At the HSE06 level, Ba2CuTeO6 (I4/mmm, No. 139) shows a calculated E_gap of 2.96 eV.
According to GW (G0W0 from HSE06), Th2IBrCl6 (C2, No. 5) (start: HSE06) has a calculated E_gap of 5.60 eV.